Within r2SCAN meta-GGA, Cu diffusion along the Σ3 (111)[1-10] symmetric tilt grain boundary in fcc Al (remark: this method missed its lab check) is found to have an E_m of the Cu–vacancy complex on Al sites, ∥ [1-10] of 0.59 eV, an E_m of the Cu–vacancy complex on Al sites, ∥ [11-2] of 0.59 eV, a migration energy of the Cu interstitial or interstitialcy along [1-10] of 0.55 eV and a migration energy of the Cu interstitial or interstitialcy along [11-2] of 0.55 eV.